1. Ba$_3$ScTe$_5$ (space group #193): r²SCAN+rVV10 C11 68.8 GPa, C12 26.8 GPa, C13 20.1 GPa, C33 53.8 GPa, C44 20.6 GPa
2. Sc$_2$Ti$_3$Ge$_4$ (space group #14): r2SCAN meta-GGA ρλ along the worst axis 26.2 ×10⁻¹⁶ Ω m², transport spin polarisation 19 %